| crystal | symmetry | functional | occupied Bi 6p band center relative to the Fermi level [eV] |
|---|---|---|---|
| Y2CBi | P63/mmc | r2SCAN | -2.64 |